Calculated properties

## La1 Ni1 Si2 [Cmcm, no. 63]
PBEsol+DMFT at 600 K with a fixed double counting results
share of the density of states projected onto magnetic ions at the poorer gap edge in dynamical mean-field theory (0 if there is no gap or a wide band sets it): 0.00 %

## As3 Cs6 In1 [P2_1/m, no. 11]
r²SCAN+rVV10 results
mass density: 4.84 g cm⁻³
decomposition energy ΔE_d (compound minus competing phases): -53 meV/atom
cohesive energy per atom: 2.26 eV atom⁻¹

## Co2GaAl [Fm-3m], (331) surface
DFT-r2SCAN results
surface energy per unit area: 2.22 J/m^2

## Cd1 Mg1 [Pmma, no. 51], (111) surface
DFT-r2SCAN results
work function φ: 3.93 eV

## Fe3Zn2 [R-3m]
r²SCAN+DMFT at 600 K with a fixed double counting results
share of the density of states projected onto magnetic ions at the poorer gap edge in dynamical mean-field theory (0 if there is no gap or a wide band sets it): 0.00 %

## Fe5SiB2 [I4/mcm], (105) surface
DFT-r2SCAN results
surface energy per unit area: 2.51 J/m^2

## B2 C3 Th2 [Pnnm, no. 58], (111) surface
DFT-r2SCAN results
work function φ: 2.83 eV

## Mg1 O3 Si1 [P-1, no. 2]
DFT-r2SCAN results
mass density: 3.20 g cm⁻³
decomposition energy ΔE_d (compound minus competing phases): 107 meV/atom
cohesive energy per atom: 5.94 eV atom⁻¹
observed: Mg1 O3 Si1 (enstatite, Pbca): density = 3.19 g/cm³ (initial density before shock)

## Ga1 O3 Sn1 [P-31m, no. 162]
DFT-r2SCAN results
volume: 14.7 Å^3/atom

## Ag2 Hg1 Se4 Si1 [I-4, no. 82]
DFT-HSE06 results
volume: 26.1 Å^3/atom

## As2 Mg2 Zn1 [P3m1, no. 156]
AFQMC on cohesion (against r²SCAN+rVV10) results
AFQMC correction to the cohesive energy: -0.21 eV atom⁻¹

## Gd1 La1 O2 [R-3m, no. 166]
r²SCAN+rVV10 results
maximum local moment m_max: 6.86 μ_B
magnetization: 0.00 T
spin polarization ratio at the Fermi energy (absolute value): 0.00 %
energy by which FM order is favored over the best competing order: -8 meV per magnetic atom